an O vacancy near the interface of amorphous HfO2 on amorphous Al2O3, 0.9 Å into the amorphous HfO2 from interface 1 by DFT-r2SCAN (remark: one site in one model; a metastable level in HSE06; the defect moves or rebonds away from this site; a nearby site is lower; a lower state of another sort isn't counted; a lower structure may be missing; the same calculation in HSE06 missed its lab check) → defect level (+2/+1) above EV of a-HfO2 4.09 eV
near-interfacial V_O defect containing 2 added F atoms, a-HfO2 on a-SiO2, z = 2.7 Å into amorphous HfO2, with z = 0 at interface 1 by DFT-r2SCAN (remark: one site in one model; a metastable level in HSE06; involves a charge at which the stack's own anions bond to each other; the same calculation in HSE06 missed its lab check) → defect level (+2/+1) above EV of a-HfO2 1.38 eV